## CaRhBi [No. 189]
r²SCAN results
magnetic moment: 0.00 μB per atom